{"formula": "InGaSb2", "sg": "R-3m", "xc": "GGA-PBEsol", "remark": "without LO-TO splitting", "highest-frequency Γ mode without LO–TO splitting [cm-1]": 121}
{"formula": "rhombohedral RbLaS2", "sg": "R-3m, rhombohedral", "xc": "GGA-PBEsol", "remark": "without LO-TO splitting", "highest-frequency Γ mode without LO–TO splitting [cm-1]": 238}
{"formula": "trigonal Mo3RhPt2", "sg": "P3m1, trigonal", "xc": "MACE-MPA-0 (machine-learned potential)", "remark": "without LO-TO splitting", "highest-frequency Γ mode without LO–TO splitting [cm-1]": 243}
{"formula": "C18H10Te4", "sg": "P-1", "case": "at 4.5 GPa", "xc": "rVV10", "remark": "without LO-TO splitting", "highest-frequency Γ mode without LO–TO splitting [cm-1]": 3187}